DFT results

| Crystal | Space group | System | Method | Remark | Formation energy E_f [eV] |
|---|---|---|---|---|---|
| NbFe₄Pd | F4̄3m | neutral antisite niobium on the palladium sublattice, 24-atom simulation cell, with respect to the elemental phases | DFT (LDA) | doubtful: it includes the strain energy of another functional's geometry | -0.70 |
| ordered Hg₀.₆Zn₀.₄Se | Cm | neutral mercury vacancy (site 2 of 3), 30-atom simulation cell, with respect to the elemental phases | r²SCAN+SOC | doubtful: it includes the strain energy of another functional's geometry | 2.13 |
| Mg3IrZn8 | P3m1 | neutral Zn vacancy (site 3 of 4), 36-atom cell, from the pure elements | optPBE-vdW | doubtful: it includes the strain energy of another functional's geometry | -0.16 |
| Sr5Ag3 | Fmmm | neutral Ag interstitial, 32-atom cell, Sr-rich | SevenNet-0 (machine-learned potential) | - | 0.82 |
| Ca₂IrPt₃Si₄ | P4̄m2 | neutral calcium vacancy, 30-atom simulation cell, with respect to the elemental phases | DFT (r2SCAN) | - | 3.54 |
| TiAuIn2 | P4/mmm | neutral Au vacancy, 32-atom cell, from the pure elements | hybrid DFT (HSE06) | doubtful: it includes the strain energy of another functional's geometry | 1.41 |
| YTa2Ni9 | R-3m | neutral Ta vacancy, 36-atom cell, from the pure elements | vdW-DF2 | doubtful: it includes the strain energy of another functional's geometry | 0.94 |
| HfZr₃Ti₄N₄ | Pm | neutral zirconium interstitial, 24-atom simulation cell, with respect to the elemental phases | r²SCAN+rVV10 | - | 4.84 |
| IrCu₇ | Fm3̄m | neutral iridium vacancy, supercell of 32 atoms, under copper-rich conditions | DFT (PBEsol) | - | 1.96 |
| Hf₅Co₂Au | I4/mcm | neutral hafnium interstitial, 32-atom simulation cell, with respect to the elemental phases | DFT (r2SCAN) | doubtful | 2.78 |
| Hf2Ta3Si4 | P21/c | neutral Si vacancy (next to 3 Hf, 1 Si and 5 Ta), 36-atom cell, from the pure elements | DFT (r2SCAN) | - | 2.60 |
| Sc₃In₃Ga₂N₈ | Cm | neutral antisite indium on the gallium sublattice (5-fold site), 48-atom simulation cell, with respect to the elemental phases | DFT (LDA) | doubtful: it includes the strain energy of another functional's geometry | 0.39 |
| Mg₂Cd₃S₃Te₂ | Cm | neutral hydrogen in an interstitial position, 30-atom simulation cell, with respect to the elemental phases | r²SCAN+SOC | doubtful: it includes the strain energy of another functional's geometry | 1.08 |
| Ca₂TiVO₆ | C2/m | neutral calcium vacancy, 40-atom simulation cell, with respect to the elemental phases | hybrid DFT (HSE06) | doubtful: it includes the strain energy of another functional's geometry | 6.28 |
| Li₂IrSi₃ | P6₃/mmc | neutral nitrogen in an interstitial position, 36-atom simulation cell, with respect to the elemental phases | MS-PBEl | doubtful: it includes the strain energy of another functional's geometry | 0.57 |
| TaCoSi | Pnma | neutral antisite cobalt on the silicon sublattice, 24-atom simulation cell, with respect to the elemental phases | DFT (PBEsol) | - | 2.33 |
| Pt₅Cu₃ | P1 | neutral platinum vacancy (site 1 of 5), supercell of 24 atoms, under copper-rich conditions | hybrid DFT (HSE06) | doubtful: it includes the strain energy of another functional's geometry | 1.40 |
| Al2Ge2O7 | P21/m | neutral O vacancy (site 5 of 5), 44-atom cell, from the pure elements | DFT (PBEsol) | - | 3.92 |
| NbRuGe | P-6m2 | neutral Ru-on-Ge antisite, 36-atom cell, from the pure elements | DFT (r2SCAN) | doubtful | 1.87 |
| ZrTi₄NbN₆ | P3m1 | neutral oxygen in an interstitial position, 48-atom simulation cell, with respect to the elemental phases | DFT (PBEsol) | - | 1.40 |
| Hf₅Ga₂Sb | Fmmm | neutral hafnium interstitial, 32-atom simulation cell, with respect to the elemental phases | PET-MAD-S 1.6 (machine-learned potential) | - | 4.43 |
| Y2ScAs2 | P4/mbm | neutral As interstitial, 30-atom cell, from the pure elements | DFT (LDA) | doubtful: it includes the strain energy of another functional's geometry | -1.90 |
| CaLaGaSi | Amm2 | neutral helium in an interstitial position, 28-atom simulation cell, with respect to the elemental phases | PET-OMat-S (machine-learned potential) | - | 0.08 |
| Ta₂NbIn₂S₆ | C2 | neutral indium vacancy, 33-atom simulation cell, with respect to the elemental phases | hybrid DFT (HSE06) | doubtful: it includes the strain energy of another functional's geometry | -0.04 |
| Hf₂V₃Rh | R3̄m | neutral antisite vanadium on the hafnium sublattice, 24-atom simulation cell, with respect to the elemental phases | DFT (PBEsol) | - | 1.10 |
| Ba₄Au₂AsP | P2/m | neutral copper in an interstitial position, 32-atom simulation cell, with respect to the elemental phases | AM05 | doubtful: it includes the strain energy of another functional's geometry | 0.83 |
| BaIrGa2 | P63/mmc | neutral Ir interstitial, 32-atom cell, from the pure elements | MS1 | doubtful: it includes the strain energy of another functional's geometry | 1.53 |
| Ti₄Al₅ | I4/mmm | neutral aluminum vacancy (next to 6 Al and 6 Ti), supercell of 27 atoms, under aluminum-rich conditions | mBEEF | doubtful: it includes the strain energy of another functional's geometry | 2.10 |
| BaGa₂Ge₂ | Cmcm | neutral gallium vacancy, 30-atom simulation cell, with respect to the elemental phases | MACE-MPA-0 (machine-learned potential) | - | 1.10 |
| RuCoCu₂Al₆ | P3m1 | neutral hydrogen in an interstitial position, 30-atom simulation cell, with respect to the elemental phases | DFT (LDA) | doubtful: it includes the strain energy of another functional's geometry | -0.25 |
| Ba₃Pt₄Zn₇ | P1̄ | neutral antisite zinc on the platinum sublattice (7-fold site), 28-atom simulation cell, with respect to the elemental phases | BEEF-vdW | doubtful: it includes the strain energy of another functional's geometry | 1.44 |
| MgIrO₄ | P2₁/c | neutral oxygen interstitial, 24-atom simulation cell, with respect to the elemental phases | DFT (PBEsol) | - | 1.58 |